Task: estimate the PBEsol result for F6MgZn2 (space group P-31m, trigonal) (at 12 gigapascals).
Answer: static dielectric constant 7

Q: What does optPBE-vdW give for AgHg2BSe4 (space group I-4)?
A: The heat of formation is -0.1 eV atom⁻¹.

Task: estimate the r²SCAN result for CdS3Si (space group R-3, rhombohedral).
Answer: static dielectric constant 18

Q: What does revTPSS give for CsScTe2 (space group R3m)?
A: The calculated E_g^dir is 1.392 eV.

Task: estimate the PBEsol result for CoO2Pt (space group R-3m, rhombohedral) (remark: without LO-TO splitting).
Answer: ω_max(Γ) 710 cm^-1
Experiment gives it a highest zone-centre phonon of 728 cm⁻¹ (delafossite, A1g, highest of Raman-active modes only, Raman scattering).

Task: estimate the PBEsol result for TaCo2Ni (space group P4/mmm).
Answer: aggregate compressional wave velocity V_P 5.937 km s⁻¹, S-wave velocity of the polycrystalline material 3.319 km s⁻¹ and Debye temperature Θ_D from the average sound velocity 484.8 K

Task: estimate the r²SCAN result for Ba2CuO3 (space group Immm, orthorhombic) (remark: without LO-TO splitting).
Answer: ω_max(Γ) 465 cm^-1

Q: What does PBEsol give for AlIn2P3 (space group C2221, orthorhombic)?
A: The calculated E_g^dir is 1.350 eV.